When InGaBi2 (C2/m, no. 12) is calculated with GGA-PBEsol, the electronic DOS in a window of about ±0.2 eV centered on the Fermi energy is 0.475 states/eV per atom. We ran HSE on Co4Pt3Ni3 (P3m1) (remark: doubtful: the cell isn't fully relaxed) and found that its electronic DOS in a window of about ±0.2 eV centered on the Fermi energy is 0.312 states/eV per atom, its DOS spin polarization near E_F is -16.21 % and its largest single-site spin moment (m_max) is 2.315 μ_B. When Mn4Cu3Al (Immm, no. 71) (at 3 GPa) is calculated with GGA-PBEsol, the electronic DOS in a window of about ±0.2 eV centered on the Fermi energy is 0.829 states/eV per atom. When SnSi8C (R3m, no. 160) is calculated with HSEsol, the electronic DOS in a window of about ±0.2 eV centered on the Fermi energy is 0.094 states/eV per atom. When TaCoRu (P63/mmc, no. 194) is calculated with r²SCAN, the electronic DOS in a window of about ±0.2 eV centered on the Fermi energy is 0.604 states/eV per atom. When Cr5Ir (P4/mmm, no. 123) (-2% biaxial strain in the (100) plane) is calculated with GGA-PBEsol, the electronic DOS in a window of about ±0.2 eV centered on the Fermi energy is 1.034 states/eV per atom, the largest single-site spin moment (m_max) is 0.008 μ_B, the strain energy per atom is 16.92 meV per atom and the average in-plane stress (tensile positive) is -11.26 GPa. When Zr4RuAu (P4/mmm) is calculated with SCAN, the electronic DOS in a window of about ±0.2 eV centered on the Fermi energy is 0.560 states/eV per atom. We ran GGA-PBEsol on SrAuNi4 (P-6m2, no. 187) and found that its electronic DOS in a window of about ±0.2 eV centered on the Fermi energy is 0.991 states/eV per atom, its DOS spin polarization near E_F is -54.25 % and its largest single-site spin moment (m_max) is 0.466 μ_B. We ran GGA-PBEsol on ReB3 (R-3m, no. 166) and found that its electronic DOS in a window of about ±0.2 eV centered on the Fermi energy is 0.333 states/eV per atom. We ran GGA-PBEsol on TiMoN (I41md, no. 109) (+1% uniaxial strain along [110]) and found that its electronic DOS in a window of about ±0.2 eV centered on the Fermi energy is 0.819 states/eV per atom, its strain energy per atom is 0.937 meV per atom and its uniaxial stress (tension positive) is 2.718 GPa. We ran GFN1-xTB (tight binding) on TiSe (P-6m2, no. 187) and found that its electronic DOS in a window of about ±0.2 eV centered on the Fermi energy is 3.861 states/eV per atom, its mean Fermi velocity ⟨v_F⟩ is 0.483 10⁵ m/s, its Hill-averaged shear modulus G_H is 30.99 GPa, its VRH Young's modulus is 80.27 GPa, its elastic tensor component C11 is 84.15 GPa and its elastic tensor component C12 is 32.42 GPa. We ran HISS on 1T-NbTe2 (P-3m1, no. 164) (-2.4% uniaxial strain along [11-20]) and found that its electronic DOS in a window of about ±0.2 eV centered on the Fermi energy is 0.482 states/eV per atom and its mean Fermi velocity ⟨v_F⟩ is 6.002 10⁵ m/s.